Simulation summary

Crystal & System & Functional & Remark & Result \\
\hline
gaseous SnCl3(O2CH) & - & PBE0-D3(BJ) & - & smallest Sn-Cl interatomic distance, central atom to ligand 2.292 Å; longest Sn–Cl distance from central atom to ligand 2.307 Å; smallest Sn-O interatomic distance, central atom to ligand 2.105 Å; longest Sn–O distance from central atom to ligand 2.305 Å; q(Sn) of the central atom, IAO 1.43 e; Bader charge of the central Sn atom 2.20 e \\
F-terminated amorphous Al$_2$O$_3$ (7.2 F nm⁻²) & C atom (bonded to H, 2 C and N; one of 2 alike) of intact adsorbed SiH3(NiPr2), adsorbate coverage of 0.90 per nm² & PBEsol ΔSCF on r2SCAN+rVV10 geometries & its lab check passed, but had no case like this; one small patch, and a learned potential made the glass; the surface is metastable, as it has a lower form; a bond of the surface opens & C 1s BE (vs. E$_{vac}$ of the adsorbate-free surface, one-point calibration to experiment) 292.35 eV \\